DFT results

ωB97M-V//ωB97X-D3(BJ) gives gaseous SiPh(OMe)2 (name: dimethoxo(phenyl)silicon) an energy of the relaxed cation relative to the cation at the neutral geometry of -1.50 eV and an energy change of the anion on relaxation from the neutral geometry of -0.76 eV.
harmonic transition-state theory on r2SCAN+rVV10//rev-vdW-DF2 gives the reaction Al(CH3CH(CH2)CH3)2(N(CH3)2)* → Al(CH3CH(CH2)CH3)(N(CH3)2)* + CH3CH(CH2)CH3* on Al/Sc-terminated Al3Sc(111) (remark: the same calculation in rev-vdW-DF2 missed its lab check on barriers) a log10(k_f/s⁻¹) at 200 °C of 7.2, a log10(k_f/s⁻¹) at 300 °C of 8.2, a log10(k_f/s⁻¹) at 400 °C of 8.9, a log10 of the reverse rate coefficient in s⁻¹ per surface site at 300 °C, for unit coverages of the reacting species of 5.6 and a log10 of the probability of reaction per surface impingement from the gas at 300 °C of 0.0.
r2SCAN+rVV10 predicts that Ni-doped Pbcn HfO2 (3.12 cat.% Ni) with compensating O vacancies on 1.56% of O sites (stress-free, one quasi-random Hf31NiO63 cell) (remark: not checked against measurements) has a short lattice constant of the pseudocubic cell of 4.906 angstrom, an intermediate-length cell edge in the pseudocubic setting of 5.201 angstrom and a long-axis lattice parameter of the pseudocubic cell of 5.693 angstrom.
DFT-r2SCAN gives F on O's site in amorphous In-Zn oxide (In:Zn = 1:3) (Fermi level at the conduction band minimum, against ½F2 and ½O2) (remark: a learned potential made the glass; not checked against measurements; some sites trap no further electrons) a σ of the defect formation energy E^f over all sampled sites for q = +1 of 0.34 eV.